Simulation summary

Calculations on monoclinic ordered Hf0.5Zr0.5S3 (space group Pm) with r2SCAN+rVV10 and r2SCAN yield a largest shear thickness coupling k2 of 0.0 %, a largest clamped film e31f of 0.01 C/m² and a largest harvesting figure of 0 GPa.

With r2SCAN+rVV10 and r2SCAN, we obtain for monoclinic Cu2SiTe3 (space group Cc) a largest shear thickness coupling k2 of 0.4 %, a largest clamped film e31f of 0.14 C/m² and a largest harvesting figure of 0.13 GPa.

Calculations on monoclinic ordered In0.75Ga0.25N (space group Cm) with r²SCAN yield a largest shear thickness coupling k2 of 5.3 %, a largest clamped film e31f of 0.91 C/m² and a largest harvesting figure of 6.5 GPa.

Calculations on Na5Er4Si4O16F (space group I-4) with r²SCAN yield a largest shear thickness coupling k2 of 0.6 %, a largest clamped film e31f of 0.36 C/m² and a largest harvesting figure of 1.1 GPa.

With r2SCAN+rVV10 and r2SCAN, we obtain for orthorhombic MgSrBaP2 (space group Cmc21) a largest shear thickness coupling k2 of 6.6 %, a largest clamped film e31f of 0.56 C/m² and a largest harvesting figure of 2.4 GPa.

With r2SCAN+U and HSE06, we obtain for TiV2MoO6 (space group R3) a largest shear thickness coupling k2 of 31.8 %, a largest clamped film e31f of 3.26 C/m² and a largest harvesting figure of 46.6 GPa.

With r²SCAN, we obtain for CdZn3S4 (space group P-43m) a largest shear thickness coupling k2 of 1.1 %, a largest clamped film e31f of 0.18 C/m² and a largest harvesting figure of 0.4 GPa.

With r²SCAN, we obtain for melilite-type ZnBa2Ge2OS6 a largest shear thickness coupling k2 of 1.8 %, a largest clamped film e31f of 0.19 C/m² and a largest harvesting figure of 0.5 GPa.

With r2SCAN+rVV10 and r2SCAN, we obtain for SnGe4Te4Se (space group R3m) a largest shear thickness coupling k2 of 26.1 %, a largest clamped film e31f of 3.17 C/m² and a largest harvesting figure of 8.7 GPa.

Calculations on CdGaSbSe (space group R3m) with r2SCAN+rVV10 and r2SCAN yield a largest shear thickness coupling k2 of 0.0 %, a largest clamped film e31f of 0.02 C/m² and a largest harvesting figure of 0 GPa.

Calculations on brownmillerite Cr2Ca2O5 with r2SCAN+U and HSE06 yield a largest shear thickness coupling k2 of 1.4 %, a largest clamped film e31f of 0.66 C/m² and a largest harvesting figure of 3.1 GPa.

Calculations on monoclinic ordered Zr0.5Ti0.5S3 (space group Pm) with r2SCAN+rVV10 and r2SCAN yield a largest shear thickness coupling k2 of 0.2 %, a largest clamped film e31f of 0.04 C/m² and a largest harvesting figure of 0.03 GPa.

Calculations on tetragonal TiFeSbO6 (space group P42nm) with r2SCAN+U and HSE06 yield a largest shear thickness coupling k2 of 0.3 %, a largest clamped film e31f of 0.39 C/m² and a largest harvesting figure of 0.72 GPa.

Calculations on GeSe2 (space group Fdd2) with r2SCAN+rVV10 and r2SCAN yield a largest shear thickness coupling k2 of 0.4 %, a largest clamped film e31f of 0.13 C/m² and a largest harvesting figure of 0.3 GPa.

With r2SCAN+rVV10 and r2SCAN, we obtain for MgHgCd2S4 (space group I-42m) a largest shear thickness coupling k2 of 6.9 %, a largest clamped film e31f of 0.45 C/m² and a largest harvesting figure of 2.3 GPa.

Calculations on orthorhombic SnCdAsP (space group I212121) with r2SCAN+rVV10 and r2SCAN yield a largest shear thickness coupling k2 of 0.1 %, a largest clamped film e31f of 0.08 C/m² and a largest harvesting figure of 0 GPa.

Calculations on tetragonal Ga2BaSe4 (space group I422) with r2SCAN+rVV10 and r2SCAN yield a largest shear thickness coupling k2 of 0.3 %, a largest clamped film e31f of 0.13 C/m² and a largest harvesting figure of 0.24 GPa.

Calculations on rhombohedral aluminum monotelluride (AlTe) (space group R3m) with r2SCAN+rVV10 and r2SCAN yield a largest shear thickness coupling k2 of 0.4 %, a largest clamped film e31f of 0.12 C/m² and a largest harvesting figure of 0.17 GPa.

With r²SCAN, we obtain for Zn2GaSbO6 (space group R3) a largest shear thickness coupling k2 of 0.9 %, a largest clamped film e31f of 0.46 C/m² and a largest harvesting figure of 1.2 GPa.

Calculations on trigonal Sn2MnLa6S14 (space group P3) with r2SCAN and PBEsol+U yield a largest shear thickness coupling k2 of 15.1 %, a largest clamped film e31f of 1.43 C/m² and a largest harvesting figure of 8.3 GPa.

With r²SCAN, we obtain for trigonal ZnHg2S3 (space group P3m1) a largest shear thickness coupling k2 of 5.4 %, a largest clamped film e31f of 0.55 C/m² and a largest harvesting figure of 1.9 GPa.

Calculations on cubic ordered GaAs0.875P0.125 (space group F-43m) with r²SCAN yield a largest shear thickness coupling k2 of 0.7 %, a largest clamped film e31f of 0.23 C/m² and a largest harvesting figure of 0.5 GPa.

Calculations on ZnGaAlSe4 (space group I-4) with r²SCAN yield a largest shear thickness coupling k2 of 0.2 %, a largest clamped film e31f of 0.08 C/m² and a largest harvesting figure of 0.09 GPa.

Calculations on stannite CZGS (space group I-42m) with r²SCAN yield a largest shear thickness coupling k2 of 0.2 %, a largest clamped film e31f of 0.10 C/m² and a largest harvesting figure of 0.1 GPa.

With r2SCAN+U and HSE06, we obtain for Sc2AlCrO6 (space group R3) a largest shear thickness coupling k2 of 3.9 %, a largest clamped film e31f of 0.67 C/m² and a largest harvesting figure of 3.4 GPa.

With r2SCAN+rVV10 and r2SCAN, we obtain for hexagonal AgBaAs (space group P-6m2) a largest shear thickness coupling k2 of 0.0 %, a largest clamped film e31f of 0.05 C/m² and a largest harvesting figure of 0.02 GPa.

With r²SCAN, we obtain for SnRhNb half-Heusler a largest shear thickness coupling k2 of 3.6 %, a largest clamped film e31f of 1.02 C/m² and a largest harvesting figure of 3.7 GPa.

With r²SCAN, we obtain for tetragonal Al2CS (space group P-4m2) a largest shear thickness coupling k2 of 0.1 %, a largest clamped film e31f of 0.15 C/m² and a largest harvesting figure of 0.23 GPa.

Calculations on CuIn4AlSe8 (space group P-42m) with r2SCAN+rVV10 and r2SCAN yield a largest shear thickness coupling k2 of 2.6 %, a largest clamped film e31f of 0.27 C/m² and a largest harvesting figure of 0.71 GPa.

With r2SCAN+U and HSE06, we obtain for orthorhombic MnY3O7 (space group C2221) a largest shear thickness coupling k2 of 0.1 %, a largest clamped film e31f of 0.17 C/m² and a largest harvesting figure of 0.19 GPa.

With r²SCAN, we obtain for rhombohedral Al4CdAs4S (space group R3m) a largest shear thickness coupling k2 of 0.0 %, a largest clamped film e31f of 0.07 C/m² and a largest harvesting figure of 0.1 GPa.

Calculations on rhombohedral GaCdPS (space group R3m) with r²SCAN yield a largest shear thickness coupling k2 of 0.3 %, a largest clamped film e31f of 0.13 C/m² and a largest harvesting figure of 0.2 GPa.